Within r2SCAN+rVV10, Sn(NMe2)4 adsorbed on amorphous Si3N4 with 4.3 NH2 and 4.3 NH per nm² (coverage 0.86 per nm², intact) (remark: not checked against measurements; partly dissociated, with a bond stretched by over 18%; one small patch, and a learned potential made the glass; the surface is metastable, as it has a lower form; a bond of the surface opens) is found to have a ΔE_ads (negative means binding) of -1.69 eV.

Within DD-r2SCAN, a defect pair of an Al atom occupying a Zn lattice site and interstitial F in InGaZnO₄ (P2/m) (ordered-cation model, ground-state structure for each q) (remark: not checked against measurements) is found to have a minimum principal component of the elastic dipole tensor for q = 0 (positive = expansive) of -0.7 eV, a P2 (q = 0), elastic dipole tensor eigenvalue with P1 ≤ P2 ≤ P3 (positive for expansion) of 10.5 eV and a maximum eigenvalue of the elastic dipole tensor Pij for q = 0 (positive = expansive) of 11.5 eV.

Within harmonic free energies on r2SCAN+rVV10//rev-vdW-DF2, adsorbed NH₃ on the Co/Si-terminated (110) surface of CoSi₂ (lateral cell area: 1.21 nm²) (remark: not checked against measurements; rough, and ignores reactions) is found to have an equilibrium surface coverage at 200 °C under 10 Pa of NH₃ of 0.0 per nm², an equilibrium surface coverage at 300 °C under 10 Pa of NH₃ of 0.0 per nm² and an equilibrium surface coverage at 400 °C under 10 Pa of NH₃ of 0.0 per nm².

Within r2SCAN ΔSCF on HSE06 geometries, a Si atom (bonded to 3 O at 1.61 to 1.64 Å and 1 N at 1.71 Å; bonded to the added N; 3.2 Å into the amorphous SiO2 from the interface) at a Si dangling bond (backed by three O) with added NH2 (charge 0; 2.7 Å into the amorphous SiO2 from the interface) in a stack of SiO₂ on (001) silicon (remark: atoms' shifts narrowly missed their lab check; one small model of the interface; the frozen core made Si's shifts 12% too large in test molecules; includes this model's interface dipole) is found to have a BE(Si 2p) − mean BE(Si 2p inside defect-free Si) of 3.68 eV.

the gas-phase dissociative ionization e⁻ + MgF → Mg⁺ + F + 2 e⁻ was studied in CCSD(T)//ωB97X-D3(BJ) (remark: not checked against measurements), where its reaction threshold energy from thermochemistry at 0 K equals 12.13 eV.

Within LAK on r2SCAN geometries, an O atom (bonded to 1 Ga and 2 Zn; 3.19 Å from the defect) at an O vacancy holding one H (charge +1; as H on metal; the missing O was bonded to 1 In, 1 Ga and 2 Zn; nearest metals Ga at 1.8 Å, Zn at 1.9 Å, In at 2.4 Å, Zn at 2.6 Å and Ga at 3.6 Å) in amorphous multicomponent oxide with In, Ga and Zn cations in a mole ratio of 1:3:2 (remark: such values missed their lab check; a learned potential made the glass) is found to have a ¹⁷O quadrupolar coupling constant C_Q of 4.06 MHz.

Ge dangling-bond defect of the Ge_2O≡Ge type near the interface of SiO₂ on Ge(001) (0.6 Å into the Ge from interface 1, total charge 0, reaction: Ge-H → bare Ge + H in a nearby bond) was studied in RPBE + transition-state theory with a kT/h prefactor (remark: one path at one site in one model; not checked against measurements), where its log10(k_forward [s⁻¹]), ZPE included, at 125 °C equals -6.2, its log10(k_forward [s⁻¹]), ZPE included, at 400 °C equals 1.8, its log10 k_−1 (k_−1 in s⁻¹, reverse step, ZPE-corrected) at 125 °C equals 5.7 and its log10 k_−1 (k_−1 in s⁻¹, reverse step, ZPE-corrected) at 400 °C equals 8.9.

Within DFT (r2SCAN), a Zn atom (neighbours O at 1.97, 2.00, 2.06 and 2.16 Å; H at 1.66 Å; nearest metal Zn at 2.63 Å; 1.66 Å from the defect) at interstitial H (charge 0; as H on metal; nearest metals Zn at 1.7 Å, Ga at 3.0 Å, Zn at 3.4 Å, In at 3.4 Å and In at 3.5 Å) in amorphous multicomponent oxide with In, Ga and Zn cations in a mole ratio of 2:1:2 (remark: a learned potential made the glass; the structure isn't a minimum in HSE06; the isotropic part lacks core polarization; this form is never the stable one in HSE06) is found to have a ⁶⁷Zn isotropic hf coupling of -9.9 MHz, a smallest-magnitude principal value of the ⁶⁷Zn hyperfine tensor of 19.4 MHz, a principal ⁶⁷Zn hyperfine coupling constant of intermediate magnitude of -22.7 MHz and a principal value of A(⁶⁷Zn) with the largest magnitude of -26.3 MHz.

Within transition-state theory on PBEsol with r2SCAN+rVV10's prefactor, a single Ru adatom on In-substituted Mo(110) (In in 1/4 of the top layer) (remark: not checked against measurements; the added element's arrangement is assumed; the prefactor is assumed, and may be tenfold off) is found to have a kex per path, adatom ↔ surface atom (T = 25 °C) of 7.7e-21 s⁻¹, a kex per path, adatom ↔ surface atom (T = 100 °C) of 2.5e-14 s⁻¹, a kex per path, adatom ↔ surface atom (T = 250 °C) of 6.3e-07 s⁻¹ and a kex per path, adatom ↔ surface atom (T = 400 °C) of 0.0081 s⁻¹.

Within B3LYP-D4/C-PCM, the second transition state in the aqueous cleavage of the Ga-As bond of Ga(OH)2(H2O)-AsH2 (a cluster model of GaAs) by HF (3 further explicit waters, etchant at 1 mol/L, a path on which the metal first binds the new group; at this point: H transfer) is found to have a length of the Ga–As bond to the leaving group of 2.435 Å and an imaginary frequency magnitude of 999 cm-1.

a Si dangling-bond centre with three Si neighbours near the interface of SiO₂ and Si₀.₇₅Ge₀.₂₅(001) strained to Si (0.8 Å into the Si0.75Ge0.25 from interface 2, total charge 0, reaction: Si• + HF → Si-F + H) was studied in LC-ωPBE + transition-state theory with a kT/h prefactor (remark: one path at one site in one model; the released atom ends up bonded, not free; not checked against measurements), where its log10(k_forward [s⁻¹]), ZPE included, at 125 °C equals -1.1 and its log10(k_forward [s⁻¹]), ZPE included, at 400 °C equals 4.9.

Within CCSD(T)//ωB97X-D3(BJ), the vapor-phase conversion of RhCl(CO) and N₂O to RhOCl(CO) and N₂ via oxygen transfer (remark: the same calculation in ωB97M-V missed its lab check on transition metals' reaction enthalpies; a large T1 diagnostic) is found to have a reaction enthalpy ΔHr (298 K) of -160.1 kJ mol⁻¹.